With r2SCAN, we obtain for Na2Ca2NpO6 (C2/m) an electron effective mass perpendicular to the bc plane of 18 m_0, an electron effective mass along the b axis of 20 m_0 and a conduction-band effective mass along c of 30 m_0.
With r2SCAN+rVV10, we obtain for KSbBr4 (C2/c, #15) a me* (4° from [10−1]) of 1.1 m_0, an electron effective mass along the b axis of 1.8 m_0 and a me* (8° from [101]) of 6.8 m_0.
With r2SCAN, we obtain for MgSr3SiN4 (Pnna, #52) an electron effective mass along the b axis of 0.35 m_0, a conduction-band effective mass along c of 0.45 m_0 and an electron mass parallel to the a-axis of 0.49 m_0.
With r2SCAN+U, we obtain for MoO5P (P-1, #2) an electron effective mass m* along a direction tilted 5° from the reciprocal axis b* of 1.2 m_0 and an electron effective mass along a direction 5° from [100] of 1.4 m_0.
Calculations on Tb5C2Br9 (P21/c, #14) with r2SCAN+rVV10 yield an electron effective mass at 17° from the normal to the ab plane of 2.9 m_0 and an electron effective mass along a direction 17° from [100] of 19 m_0.
Calculations on silicon arsenide (Cmc21, #36) with r2SCAN+rVV10 yield an electron effective mass along the b axis of 0.30 m_0, an electron mass parallel to the a-axis of 0.44 m_0 and a conduction-band effective mass along c of 0.55 m_0.
With r2SCAN+rVV10, we obtain for ScLaRb2Se4 (P2/m, #10) an electron effective mass along the b axis of 0.58 m_0, a CB effective mass me* at 7° from the a* direction of 0.78 m_0 and a me* (7° from [001]) of 1.2 m_0.
With r2SCAN+U, we obtain for V4MnMgO12 (C2, #5) a conduction-band effective mass along c of 4.9 m_0, an electron effective mass perpendicular to the bc plane of 28 m_0 and an electron effective mass along the b axis of 44 m_0.
Calculations on CaHBr (P4/nmm) with r2SCAN+rVV10 yield an in-plane (ab) electron effective mass of 0.55 m_0 and a conduction-band effective mass along c of 2.7 m_0.
Calculations on Ta2Nd2O7Cl2 (C2/m, #12) with r2SCAN yield an electron effective mass along the b axis of 1.3 m_0, a me* (4° from [001]) of 7.6 m_0 and a CB effective mass me* at 4° from the a* direction of 24 m_0.
With r2SCAN, we obtain for NASICON-type RbSn2P3O12 an in-plane (ab) electron effective mass of 0.55 m_0 and a conduction-band effective mass along c of 0.50 m_0.
Calculations on Tc2RbCsO8 (R-3m, #166) with r2SCAN yield an in-plane (ab) electron effective mass of 6.9 m_0 and a conduction-band effective mass along c of 4.5 m_0.